compound  space group  system  functional  remark  result
monoclinic β-Ga2O3 (C2/m) with 2.5% of the Ga atoms replaced by Hf (9.5×10²⁰ cm⁻³)  -  neutral dopant in a periodic supercell, site coordinated by 6 O, undoped r2SCAN lattice parameters, without SOC  HSE06 on r2SCAN geometries  this method missed its lab check  m_opt,a of the pristine host under rigid-band electron doping to the same carrier concentration 0.424 m_e; Drude optical mass parallel to b for the undoped host bands rigidly filled with the same number of conduction electrons 0.410 m_e; optical mass m*_opt normal to the ab plane (undoped host, rigid bands, same electron concentration) 0.405 m_e
substitutional Si on Sc sites at the Σ5 (210)[001] STGB in L1₂ Al3Sc  -  boundary loaded with 2.68 solute atoms per nm²  r2SCAN meta-GGA  -  shortest Si–Al interatomic distance 2.56 Å; shortest Si–Sc interatomic distance 2.77 Å; additional expansion perpendicular to the boundary plane vs. the clean boundary 0.06 Å
decomposition of adsorbed CCO to adsorbed CO and adsorbed atomic carbon on the Ir(111) surface  -  -  RPBE//rev-vdW-DF2  not checked against measurements  reaction energy relative to isolated adsorbed species, without coadsorbate interactions -0.71 eV
the aqueous conversion of [Cu(C4H13N3)(H2O)2]²⁺ (square pyramidal, doublet, ligand bound by 3 amine N) to [Cu(C4H13N3)(H2O)]²⁺ (square planar, doublet, ligand bound by 3 amine N)  -  balanced by liquid water; ligand, in any protonation state: diethylenetriamine  ωB97M-V/SMD//B3LYP-D4 with no outer waters  not checked against measurements  standard free energy change ΔG° at 25 °C 10.5 kJ/mol
gaseous GaF2(OMe2)  -  name: (dimethyl ether)difluorogallium  ωB97M-V//ωB97X-D3(BJ)  not checked against measurements  adiabatic EA (anion relaxes to weakly associated fragments) 2.44 eV
gas-phase addition of BH3 to RuO4 to form RuH(O)3(BH2O)  -  -  PW6B95-D3(BJ) on a saddle from the learned potential OrbMol-v2  not checked against measurements; DFT didn't confirm this saddle  ΔE_el(separated reactants → TS) for step 1 of 2 on the singlet potential energy surface -41.6 kJ/mol
Si (silicon)  -  nitrogen at a substitutional site, q = -1, N relaxed off-site, no electron–phonon scattering, defect density 1e20 cm⁻³  PBEsol (partly with r2SCAN force constants) + T-matrix and Boltzmann transport  the same calculation in r2SCAN missed its lab check on dopants that give free carriers; from a small supercell, whose images affect the defect strongly; sensitive to a small gap between the defect's levels  lattice thermal conductivity κ_L at 300 K in the mass-only approximation for defect scattering 122 W m⁻¹ K⁻¹; κ_lat at 300 K with the defect modeled as a pure force-constant perturbation 51.7 W m⁻¹ K⁻¹
gas-phase reaction TiCp(OMe)3 + H2O → TiCp(OH)(OMe)2 + MeOH  -  -  ωB97M(2)//PBE0-D3(BJ)  not checked against measurements  ΔH_298K for the reaction 11.8 kJ/mol
gas-phase reaction BI2 → BI + I  -  -  a collision-limit estimate on PBE0-D3(BJ)  not checked against measurements  log10 of the upper-bound first-order rate constant (s⁻¹) in the high-pressure limit at 200 °C -10.9; log10 of the upper-bound first-order rate constant (s⁻¹) in the high-pressure limit at 300 °C -6.4; log10 of the upper-bound first-order rate constant (s⁻¹) in the high-pressure limit at 400 °C -3.2
a-SiOCN containing 11 at.% H (Si40O40N18C10H14 cell)  -  one Xe atom, at the diffusion bottleneck of one supercell, ring containing 11 Si, 2 C, 2 N and 7 O, centred 2.32 Å from the nearest atom of the undistorted network, closest approach Xe···H 2.56 Å  r2SCAN+rVV10  not checked against measurements; the glass is a bond-switching model  overall permeation barrier along the optimal minimum-energy path (MEP) through the glass, referenced to the isolated gas species 1.07 eV; diffusion barrier (highest point on the lowest-barrier path through the glass, relative to the lowest-energy site) 1.47 eV; zero-point energy correction to the permeation barrier 0.01 eV
Al3Ti  I4/mmm  jump of one host Al atom into a neighboring Al vacancy, 2.87 Å jump with fractional vector 0, -0.5, -0.25, from the 2b Al site to the 4d Al site, D022 structure  RPBE  not checked against measurements  energy barrier E_b 0.86 eV; energy barrier for the reverse jump 1.15 eV
adsorbate-free Ru(0001)  -  C atom (bonded to 3 H and S) of intact adsorbed MeSH, at a coverage of 0.99/nm²  PBEsol ΔSCF on r2SCAN+rVV10 geometries  not checked against measurements; at best metastable, as a reacted form is lower  core-level C 1s binding-energy shift (relative to C bonded to 3 H and S in gaseous MeSH, after adding the adsorbate-free surface's work function) -1.53 eV
non-crystalline In–Ga–Zn oxide with [In]:[Ga]:[Zn] = 5:1:3  -  O atom (bonded to 1 In, 1 Ga and 1 Zn at 1.88 to 2.11 Å), quenched structure 3, no defects  HSE06 on r2SCAN geometries  such values missed their lab check; a learned potential made the glass  electric quadrupole coupling constant C_Q of the O-17 nucleus 5.90 MHz
low-density amorphous InGaZnO4 (4.75 g/cm³)  -  Ga atom (neighbours O at 1.82, 1.84, 1.85 and 1.89 Å; nearest metal Zn at 2.71 Å; 4.13 Å from the defect) at an O vacancy (charge +1; the missing O was bonded to 2 In, 1 Ga and 1 Zn; nearest metals Ga at 1.9 Å, Zn at 2.4 Å, In at 2.7 Å, In at 2.8 Å and Zn at 3.4 Å)  HSE06 on r2SCAN geometries  a learned potential made the glass; this form is never the stable one in HSE06  local s spin magnetization inside the PAW sphere 0.002 electrons; p-projected spin density integrated over the atomic PAW sphere 0.003 electrons; d component of the site-projected spin magnetisation (PAW sphere) 0.001 electrons
bare Cu(111)  -  reaction Hf(NMe2)4 → Hf(NMe2)3* + NMe2* (Hf(NMe2)4 = tetrakis(dimethylamido)hafnium) at a full inhibitor layer of 3-hexyne (bound by hexyne → C6H9* + ½ H2; 2.7 per nm²), less one molecule per cell,, 1.48 nm² cell  optB88-vdW//r2SCAN+rVV10  not checked against measurements; an unconfirmed saddle; the inhibitors move aside, over an unknown barrier  saddle-point energy relative to the isolated reactants 0.78 eV; activation energy E_a referenced to the adsorbed state 1.86 eV
GaAs (gallium(III) arsenide)  F-43m  S on As's site at the Ga core of the Lomer edge dislocation, Burgers vector 1/2⟨110⟩, line along ⟨110⟩, glide plane (001), core structure: 5/7 ring, one defect per 16.0 Å of line  r2SCAN meta-GGA  this method missed its lab check in Si; includes the potential of a charged line, which depends on the cell; the crystal between the cell's cores is strongly sheared  segregation energy to the dislocation with E_F at VBM + 0.24 eV, sign chosen so that positive means attraction 1.07 eV; segregation energy to the dislocation with E_F at VBM + 0.37 eV, sign chosen so that positive means attraction 1.07 eV
hydroxylated α-cristobalite SiO2(101) with 4.9 single silanols per nm²  -  reaction O-Si(OEt)3* → O-Si(OH)(OEt)2* + CH2=CH2 (alkene elimination; following O-H* + Si(OEt)4 → O-Si(OEt)3* + EtOH; the grafted Si is bonded to one O of the surface), 1.63 nm² surface cell  ωB97M-V//r2SCAN+rVV10 with a CCSD(T) cluster correction  not checked against measurements  reaction energy ΔE_r to the isolated products 0.92 eV; ΔE_r to the adsorbed product state, prior to desorption 0.60 eV; desorption energy of the gas-phase product 0.33 eV
isolated Y atom on free-standing monolayer 1H-MoS2 with one ring bounded by three vacant S columns  -  -  rev-vdW-DF2 on r2SCAN+rVV10 geometries  the same calculation in r2SCAN+rVV10 missed its lab check  E_b at the lowest-energy site, relative to the free atom (positive = bound) 6.51 eV; transition-state energy for penetration relative to the free atom -3.41 eV; energy at the most stable site relative to an adatom on the pristine sheet -3.98 eV; ΔE_TS for passing through the sheet (ref. adatom on pristine sheet) -0.87 eV
a-Al2O3 with a surface OH coverage of 7.2 per nm²  -  Mo(C6H6)2 adsorbed, 1.11 nm² supercell  r2SCAN+rVV10  one patch of a glass that a learned potential made; the slab has a lower form  shortest Mo–H distance between the molecule and the surface (Mo in the molecule, H in the surface) 2.88 Å; net Bader charge of the adsorbed molecule 0.03 e
ScAl7N8  Cm  interstitial Mo, an ordered alloy, with the pure elements as reservoirs  HSE06 hybrid DFT  a lower state may be missing; a hybrid suits this metal reservoir poorly; not checked against measurements  defect formation energy E^f for a mid-gap Fermi level 6.71 eV; defect charge state q (E_F at midgap) 2 e; formation energy E_f of the defect with charge +4 for a Fermi level at the top of the valence band -1.45 eV; formation energy E_f of the defect with charge +3 for a Fermi level at the top of the valence band -0.58 eV; formation energy E_f of the defect with charge +2 for a Fermi level at the top of the valence band 1.34 eV; formation energy E_f of the defect with charge +1 for a Fermi level at the top of the valence band 4.08 eV
amorphous In-Ga-O with In:Ga = 1:5  -  O atom (neighbours Ga at 1.85 Å (which has 3 O), Ga at 1.86 Å (4 O), Ga at 1.97 Å (5 O); 2.99 Å from the defect) at an O vacancy (charge +1; the missing O was bonded to 4 Ga; nearest metals Ga at 1.9 Å, Ga at 2.2 Å, Ga at 2.3 Å, Ga at 2.4 Å and Ga at 3.5 Å)  LAK on r2SCAN geometries  not checked against measurements; a learned potential made the glass; it may ionize in a larger cell; this form is never the stable one in HSE06  oxygen-17 isotropic hyperfine coupling (HFC) -67.6 MHz; smallest-magnitude principal value of the ¹⁷O hyperfine tensor -60.6 MHz; ¹⁷O hyperfine principal value (intermediate in magnitude) -60.7 MHz; largest-magnitude principal value of the ¹⁷O hyperfine tensor -81.6 MHz
decomposition of surface-bound MoF6 to surface-bound MoF5 and F on Mo(110) with 5.3 coadsorbed CH3 per nm²  -  surface cell area 1.12 nm²  harmonic transition-state theory on optB88-vdW//rev-vdW-DF2  the same calculation in rev-vdW-DF2 missed its lab check on clean surfaces' barriers; the barrier may be too high, as the path starts above the reactants' lowest state; may be too fast, as any rise to the separated fragments isn't counted  log10 of the forward rate coefficient in s⁻¹ at 200 °C 7.4; log10 of the forward rate coefficient in s⁻¹ at 300 °C 8.3; log10 of the forward rate coefficient in s⁻¹ at 400 °C 9.0; log10 of the reactive sticking probability at 300 °C, assuming no blocking by the layer 0.0
the (221) twin boundary in MnP-type NiSi  -  -  RPBE  not checked against measurements; a lower structure may exist; the cut leaves faces that lie above the crystal's plain ones  ideal work of separation 2.27 J/m2
HfO2/SiO2 on Si(001) (model 2)  -  O atom (bonded to 2 Si at 1.61 to 1.63 Å with an angle of 137°; 3.0 Å into the amorphous SiO2 from the SiO2/HfO2 interface nearest the channel's lower face) in a stack  HSE06 ΔSCF  atoms' shifts narrowly missed their lab check; one small model of the interface  O 1s XPS chemical shift referenced to the mean line in the interior of the amorphous SiO2 above the channel -0.52 eV